First-principles data

PBE predicts that HfZr2TiO8 in Amm2 (at 16 GPa) has a unit-cell edge length a of 3.495 angstrom, a cell length b of 6.980 angstrom, a c of 10.12 angstrom, a calculated density of 7.223 g cm⁻³, an average nearest-neighbor distance of 2.005 angstrom and a minimum first-shell distance around Zr of 2.018 angstrom.

PBE predicts that AuLiO in Fddd (at 5 GPa) has a unit-cell edge length a of 7.599 angstrom, a cell length b of 8.188 angstrom, a c of 9.632 angstrom, a calculated density of 9.749 g cm⁻³, an average nearest-neighbor distance of 1.988 angstrom and a minimum first-shell distance around Au of 2.088 angstrom.

PBEsol predicts that hcp Cu (-1.2% biaxial strain in the (11-20) plane) has a unit-cell edge length a of 2.509 angstrom, a c of 4.069 angstrom, a calculated density of 9.397 g cm⁻³, an average nearest-neighbor distance of 2.500 angstrom, a minimum first-shell distance around Cu of 2.500 angstrom and a maximum first-shell bond length around copper of 2.555 angstrom. Experiment gives unstrained Cu (phase not stated) a density of 8.96 g/cm³ (cubic).

PBE predicts that Mn₉NdSi₂ in I4₁/amd has a unit-cell edge length a of 9.889 angstrom and a c of 6.324 angstrom.

PBE gives TiTaCSi in R3m (at 1.5 GPa) a unit-cell edge length a of 3.070 angstrom, a c of 19.91 angstrom, a calculated density of 8.245 g cm⁻³, an average nearest-neighbor distance of 2.286 angstrom, a minimum first-shell distance around Si of 2.755 angstrom and a maximum first-shell bond length around silicon of 3.070 angstrom.

PBE gives Zn₃O₂S in Imm2 (at 12 GPa) a unit-cell edge length a of 3.394 angstrom, a cell length b of 10.18 angstrom, a c of 4.593 angstrom, a calculated density of 5.445 g cm⁻³, an average nearest-neighbor distance of 2.001 angstrom and a minimum first-shell distance around Zn of 1.950 angstrom.

rev-vdW-DF2 predicts that Sn₃CuO₄ in Fmm2 has a unit-cell edge length a of 7.637 angstrom, a cell length b of 7.657 angstrom, a c of 9.547 angstrom, a calculated density of 5.755 g cm⁻³ and an average nearest-neighbor distance of 2.060 angstrom.

PBEsol predicts that Rh₅B₄ in P6₃/mmc has a unit-cell edge length a of 3.319 angstrom, a c of 20.15 angstrom, a calculated density of 9.637 g cm⁻³, an average nearest-neighbor distance of 2.122 angstrom, a minimum first-shell distance around B of 2.069 angstrom and a maximum first-shell bond length around boron of 2.282 angstrom. When it is measured, a = 3.306, c = 20.394 Å (hexagonal) and the density is 9.6 g/cm³ (hexagonal, theoretical density from lattice).